{"compound": "half-monolayer (2×1) phase of O in triply coordinated sites on Mo(110)", "system": "surface Mo atom (bonded to 2 O and 10 Mo, and to I of the adsorbate; 1.2 Å below the adsorbate-free surface's top heavy atom; one of 2 alike) beside intact adsorbed HfI4, adsorbed at an areal density of 0.89/nm²", "method": "r²SCAN+rVV10", "shortest Mo-O bond distance [Å]": 2.07, "longest Mo-O bond distance [Å]": 2.18, "smallest bonded Mo–Mo distance [Å]": 2.58, "longest Mo–Mo bond [Å]": 3.20, "molybdenum–iodine bond distance to the adsorbate [Å]": 3.24}